{"compound": "TaSi₂", "space_group": "P6₂22, No. 180", "system": "H bound to the Si vacancy, H coordinated by 2 Ta and 2 Si", "method": "r2SCAN meta-GGA", "remark": "not checked against measurements", "binding energy of interstitial H to the vacancy (positive if they attract, without zero-point energy) [eV]": 0.97, "binding energy of interstitial H to the vacancy (positive if they attract, with zero-point energy) [eV]": 1.00}
{"compound": "WSi2", "space_group": "I4/mmm", "system": "H trapped at a vacancy of W, H next to 1 Si", "method": "r2SCAN+rVV10 on rescaled r2SCAN geometries", "remark": "not checked against measurements", "binding energy of interstitial H to the vacancy (positive if they attract, without zero-point energy) [eV]": 0.76, "binding energy of interstitial H to the vacancy (positive if they attract, with zero-point energy from r2SCAN) [eV]": 0.80}